Calculated properties

* Pt4Pd4Bi (I4/mmm), (100) surface, 12.7 Å film: HSE06 density of states within about 0.2 eV of the Fermi level 0.632 states/eV per atom